Computed values

| compound | symmetry | case | theory | remark | result |
|---|---|---|---|---|---|
| [Ru(C5H5N)(H2O)5]³⁺(aq) | - | octahedral, doublet, ligand bound by 1 ring N; ligand, in any protonation state: pyridine | ωB97M-V/SMD//B3LYP-D4 with no outer waters | - | highest occupied MO energy -10.305 eV; LUMO energy (may be a diffuse state) -1.836 eV; solvation energy ΔE_solv in implicit solvent -1799.9 kJ mol⁻¹; dipole moment about the center of mass 11.38 D |
| single Ir adatom on Cu(111) with both in-plane lattice constants reduced by 3% | - | - | transition-state theory on r²SCAN+rVV10 | not checked against measurements | single-path hopping rate in the most favorable direction at 25 °C 4.1e+10 s⁻¹; single-path hopping rate in the most favorable direction at 100 °C 8.9e+10 s⁻¹ |
| the Σ9 (114)[1-10] symmetric tilt grain boundary in fcc Rh | - | - | DFT-r2SCAN | - | radius of the largest empty sphere, measured to the nearest atom center 2.01 Å |
| dissociation of adsorbed MoF2 into adsorbed MoF and F on O-precovered Mo(110) (6.2 O atoms per nm²) | - | supercell area of 1.12 nm² | harmonic transition-state theory on r²SCAN+rVV10//rev-vdW-DF2 | the same calculation in rev-vdW-DF2 missed its lab check on clean surfaces' barriers; the layer rearranges into a higher form than its reference, and a lower one may exist | base-10 logarithm of the forward reaction rate constant in s⁻¹ at 200 °C 7.5; base-10 logarithm of the forward reaction rate constant in s⁻¹ at 300 °C 8.5; base-10 logarithm of the forward reaction rate constant in s⁻¹ at 400 °C 9.2; log10 kb (s⁻¹ per site, unit coverages) at 300 °C 8.0 |
| cubic Ge | Fd-3m, no. 227 | substitutional Pt on the Ge site at a perfect screw dislocation, Burgers vector 1/2⟨110⟩, line along ⟨110⟩, core structure: glide set, reconstructed with a double period, one defect per 16.1 Å of line | DFT-r2SCAN | this method missed its lab check in Si; the clean dislocation would itself be charged | dislocation binding energy of the defect with charge 0, positive if attractive 1.24 eV |
| polar orthorhombic (Pca21) ZrO2 with Ce on 6.25% of the cation sites, with the dopants filling adjacent cation planes in turn, normal to the polar phase's c axis | - | stress-free, Zr30Ce2O64 cell | r²SCAN+rVV10 | - | unit-cell edge length a 5.290 Å; unit-cell parameter b 5.089 Å; c lattice parameter 5.109 Å |
| cubic RuSi | Pm-3m, no. 221 | F_i diffusion, HF/H2 atmosphere at 1 bar per gas, treated as a dilute solid solution with no compound precipitation | r²SCAN + harmonic transition-state theory | not checked against measurements | base-10 logarithm of the permeability in atoms per meter per second at 100 °C -61.1; base-10 logarithm of the permeability in atoms per meter per second at 400 °C -25.9; base-10 logarithm of the permeability in atoms per meter per second at 800 °C -9.5 |
| gas-phase reaction InCl2(OEt) → InCl2(OH) + C2H4 | - | - | ωB97M(2)//PBE0-D3(BJ) | not checked against measurements | enthalpy of activation, ΔH‡, at T = 298 K for one step 252.2 kJ mol⁻¹ |
| gas-phase electron-impact dissociative ionization e + YCl2 → YCl⁺ + Cl + 2e | - | - | r²SCAN-D4//ωB97X-D3(BJ) | not checked against measurements | 0 K thermochemical threshold energy 11.57 eV |
| reaction cyclo[CCHCHCHCH]* → CHCHCHCHC* on Ni/Si-terminated NiSi(010) (axes b < a < c) | - | - | harmonic transition-state theory on rev-vdW-DF2 | this method missed its lab check on barriers; the surface itself rearranges | common logarithm of the rate constant of the back reaction in s⁻¹ at 300 °C -2.0 |
| dissociative attachment of a free electron to an isolated PtI molecule to form Pt⁻ and I | - | - | B2GP-PLYP-D3(BJ)//ωB97X-D3(BJ) | not checked against measurements; includes a large, rough spin-orbit shift | 0 K thermochemical threshold energy 0.57 eV |
| bare (0001)-oriented α-Al2O3 substrate | - | ordered monolayer of the phosphonic acid C6H6F9O3P (R-PO(OH)2 → RPO3H* + H*, R = 1H,1H,2H,2H-perfluorohexyl, H* on a surface anion), 2-molecule cell, 2.04 molecules/nm² | r²SCAN+rVV10 on rev-vdW-DF2 geometries | not checked against measurements; protons moved, so the layer isn't quite the equation's product; includes a rearrangement of the surface | ΔE_rxn per molecule (vs uncoated surface + gas, negative if favourable) -4.77 eV |
| AlClF surface species on a RuAl(100) slab with aluminum termination | - | - | rev-vdW-DF2 | - | minimum Al-Al bond length between adsorbate and surface 2.70 Å; smallest bond length between Cl of the adsorbate and Al of the surface 2.41 Å; smallest bond length between F of the adsorbate and Al of the surface 1.86 Å; r(Al–Cl) within the adsorbate 2.40 Å; r(Al–F) within the adsorbate 1.87 Å |
| polar orthorhombic (Pca21) HfO2 with Gd on 3.12% of the cation sites, Sc on 3.12% of the cation sites and compensating vacancies on 1.56% of the O sites | - | stress-free, one quasi-random Hf30GdScO63 cell, single domain, axis 1 the long one and 3 along the polarization as counted from fluorite | DFT-PBEsol | not checked against measurements | piezoelectric strain constant d33 -1.9 pm/V; piezoelectric strain constant d31 -2.3 pm/V; piezoelectric strain constant d32 -1.7 pm/V; piezoelectric strain constant d15 -2.3 pm/V; piezoelectric strain constant d24 8.0 pm/V; substrate-clamped piezoelectric response d33,f along c -3.25 pm/V |
| orthorhombic YSi | Cmcm, no. 63 | interstitial yttrium, lowest-energy non-dumbbell interstitial found, in an open site | PBEsol + dilute-defect thermodynamics with r²SCAN vibrations | not checked against measurements | log10 of the equilibrium defect concentration per lattice site at 400 °C in the stoichiometric crystal -44.1; log₁₀ of the thermal-equilibrium defect concentration per lattice site at 400 °C for an 0.2 at.% Si excess -51.4; log₁₀ of the thermal-equilibrium defect concentration per lattice site at 400 °C for an 0.2 at.% Y excess -30.2 |
| amorphous hydrogenated silicon carbonitride (a-SiCN:H) containing 39 at.% hydrogen (Si36N22C28H54 model) | - | reaction Si-C + NH3 → Si-NH2 + H-C of one molecule with one Si-C bond, Si–C scission at a site chosen as representative, 1.85 Å bond, target Si bound to 1 H, 1 N and 2 C, leaving-group C to 1 H and 3 Si at 106°, 110° and 116° to the cleaved bond | PBE0-D3(BJ) on r²SCAN+rVV10 geometries | barely checked against measurements; the glass is a bond-switching model; other bonds change too; probably about 0.2 eV too low, to judge by coupled cluster on molecules | ETS (vs. free gas + empty glass) 2.87 eV; activation barrier ΔE‡ referenced to the molecule's most stable precursor state at the bond 3.23 eV |
| monoclinic InGaZnO4 | P2/m, no. 10 | interstitial hydrogen atom complexed with a magnesium dopant on a zinc site, Ga and Zn ordered in rows, charge +1, C1 symmetry, local vibrational mode: the 3rd highest of 3, a bend or wag of H across its bond to O | PBEsol at r²SCAN's lattice | may lie within the host's longitudinal optical band | harmonic wavenumber ν̃ 728 cm^-1 |
| amorphous-phase In2O3 | - | In atom (bonded to 5 O; to 6 O without the defect; 3.22 Å from the defect) at interstitial H (charge -1; as H on metal; nearest metals In at 1.8 Å, In at 2.3 Å, In at 2.5 Å, In at 2.5 Å and In at 3.2 Å) | DFT-r2SCAN | not checked against measurements; a learned potential made the glass; usually not the lowest form at this charge; without the cell's charged background, about 0.2 eV higher per unit of positive charge; with the core hole its sign may differ | initial-state In 1s core-level binding energy shift relative to the In average in the defect-free film 0.41 eV; change in the atom's initial-state In 1s binding energy on introducing the defect 0.34 eV |
| F + Ar system (two neutral atoms in free space) | - | head-on approach along the lowest potential curve found, at the stated c.m. energy | scalar-relativistic r²SCAN | not checked against measurements | distance of closest approach at 1000 eV 0.3592 Å; distance of closest approach at 3000 eV 0.2202 Å |
| reaction SiFBr2I(g) + e⁻ → SiFBr2⁺(g) + I⁻(g) + e⁻ | - | - | r²SCAN-D4//ωB97X-D3(BJ) | not checked against measurements | 0 K thermochemical threshold energy 8.02 eV |
| a parallel bilayer of Bi2Se3 on InSe in AbbA AbCaB stacking | - | sites lettered from the bottom, anions in capitals, strained to a common lattice | optB86b-vdW | not checked against measurements; sensitive to the choice of valence shells | energy relative to AbbA BcAbC stacking 101.39 meV per unit cell; distance from the top atomic plane of the lower layer to the bottom atomic plane of the upper layer 3.665 Å |
| clean (100) surface of silicon with buckled dimers in a p(2×2) arrangement | - | one impact of a neutral 12 eV H atom, incident along the normal, aimed at a point 0.1 Å from the middle of the widest gap between the top atoms, on a line that passes 2.00 Å from Si 1.4 Å below the top and 0.10 Å from Si 2.7 Å below the top, slab at 0 K, depths below the host's highest atom, negative above it | r²SCAN molecular dynamics | one trajectory, not a mean | lattice kinetic energy of the slab at time 0.2 fs 0.00 eV; lattice kinetic energy of the slab at time 1.5 fs 0.00 eV; lattice kinetic energy of the slab at time 2.8 fs 0.00 eV; lattice kinetic energy of the slab at time 4.1 fs 0.00 eV; lattice kinetic energy of the slab at time 5.4 fs 0.02 eV; lattice kinetic energy of the slab at time 6.4 fs 0.56 eV |
| complex of one oxygen vacancy and 2 additional fluorine atoms near the boundary between an amorphous Al2O3 film and bixbyite-phase In2O3(001) | - | 7.3 Å deep in bixbyite-phase In2O3, relative to interface 1 | DFT-r2SCAN | one site in one model; not checked against measurements | energy released on binding 2 free F atoms at constant charge 0 9.79 eV; binding energy (positive if bound) relative to 2 free F atoms (Fermi level at the VBM of bixbyite In2O3) 5.96 eV; binding energy (positive if bound) relative to 2 free F atoms (Fermi level at mid-gap of bixbyite In2O3) 7.63 eV; binding energy (positive if bound) relative to 2 free F atoms (Fermi level at the CBM of bixbyite In2O3) 9.29 eV |
| orthorhombic LaCoAl4 | Pmma, no. 51 | crystal structure from r²SCAN, cell edges b, c, a in order of increasing length | r²SCAN + Boltzmann transport with a constant relaxation time | this method missed its lab check on Hall coefficients for a constant mean free path; a component's sign depends on the scattering that is assumed | ordinary Hall coefficient R0 at 295 K in a weak field parallel to a (negative for electron-like carriers) 37.8 ×10⁻¹⁰ m³/C; ordinary low-field Hall coefficient RH for B ∥ b at 295 K (negative for electrons) 29.8 ×10⁻¹⁰ m³/C; low-field ordinary RH (295 K, H ∥ c) 61.3 ×10⁻¹⁰ m³/C; 295 K ordinary Hall coeff. (low field, avg. over directions, − for electrons, + for holes) 42.9 ×10⁻¹⁰ m³/C |